DFT results

Q: What does TPSS give for 15R-ZnS ((0001) in-plane biaxial strain of +4.5%, no out-of-plane cell relaxation)?
A: The electron band mass is 0.17 m0.
In experiments on unstrained ZnS (phase not stated), the electron mass is 0.27 m_e (300 K, zincblende and wurtzite not distinguished).

Task: estimate the LDA result for monoclinic ScInSe₃ [#11].
Answer: electron band mass 0.62 m0

Q: What does HSE06 give for MgAu2SiS2Se2 [C2] (remark: doubtful: it relaxed to a cell whose proportions differ from the given one's by over 8%)?
A: The electron band mass is 0.77 m0.

Task: estimate the r2SCAN result for orthorhombic Hf₂SnGeO₈ [#65] (keeping the Hf₂TiGeO₈ lattice).
Answer: electron band mass 0.39 m0

Q: What does HSE06+D3 give for monoclinic POF [#4] (+2.4% uniaxial strain parallel to [001])?
A: The electron band mass is 1.29 m0.

Task: estimate the r2SCAN result for orthorhombic PbZrO₃ [#38] (strained +4.5% in shear between [100] and [010]).
Answer: electron band mass 0.36 m0

Task: estimate the SG4 result for triclinic C₁₆H₄Cl₄N₄ [#2] (external pressure of 6 GPa).
Answer: electron band mass 1.11 m0

Q: What does WC give for orthorhombic Cs₄Au₂PBi [#38]?
A: The electron band mass is 0.27 m0.

Q: What does AK13 give for trigonal ZrSn₂PtS₈ [#156]?
A: The electron band mass is 0.86 m0.

Q: What does TASK give for C8H12 [C2/c] (at 4 GPa)?
A: The electron band mass is 1.10 m0.

Q: What does HSE06 give for monoclinic In₅AlP₆ [#6]?
A: The electron band mass is 0.11 m0.

Task: estimate the PBEsol result for hexagonal KScS₂ [#194].
Answer: electron band mass 0.67 m0

Task: estimate the rVV10 result for C4H8N2O4 [C2/m] (+3.6% shear strain between [100] and [010]) (remark: doubtful).
Answer: electron band mass 1.82 m0

Task: estimate the rev-vdW-DF2 result for MgCN2 [R-3m] (-3% uniaxial strain along [0001], other dimensions held).
Answer: electron band mass 0.97 m0

Task: estimate the GLLB-SC result for CdBH5 [C2/c] (-1.5% biaxial strain in the (001) plane, other dimensions held).
Answer: electron band mass 0.65 m0

Task: estimate the TASK result for tetragonal Be₂GeSiAs₄ [#82].
Answer: electron band mass 0.30 m0